Simulation summary

Crystal & System & Theory & Remark & Result \\
\hline
P42/nmc-phase HfO$_2$ with 4.69% O-site vacancies left uncompensated & fully relaxed Hf$_{32}$O$_{61}$ supercell & LDA & not checked against measurements & smallest pseudocubic lattice constant 4.993 Å; pseudocubic lattice parameter b$_{pc}$, with a$_{pc}$ ≤ b$_{pc}$ ≤ c$_{pc}$ 4.995 Å; max(a$_{pc}$, b$_{pc}$, c$_{pc}$) 5.092 Å \\
InGaZnO$_4$ in a low-density amorphous state at 5.53 g/cm³ & Ga atom (bonded to 4 O; 3.30 Å from the defect) at an O vacancy holding two H (charge 0; as two H on metals; the missing O was bonded to 1 In, 1 Ga and 1 Zn; nearest metals Zn at 2.6 Å, In at 2.6 Å, Ga at 2.7 Å, Zn at 2.9 Å and Zn at 3.2 Å) & LAK on r²SCAN geometries & such values missed their lab check; a learned potential made the glass; the sign means little, as η is near 1 & quadrupole interaction constant C_Q of the ⁷¹Ga nucleus 15.2 MHz \\
reaction of adsorbed SiH$_4$ with adsorbed F to form adsorbed SiH$_3$ and adsorbed HF on the Si-terminated (10-12) facet of TaSi$_2$ & - & rev-vdW-DF2 & not checked against measurements & ΔE of reaction with adsorbates at infinite separation 0.91 eV \\
amorphous In2O3 & O atom (bonded to 3 In at 2.03 to 2.13 Å) (the 2nd highest in coupling of 3 such), defect-free, quenched sample 4 & HSE06 on r²SCAN geometries & such values missed their lab check; a learned potential made the glass & oxygen-17 quadrupolar coupling C_Q 5.34 MHz \\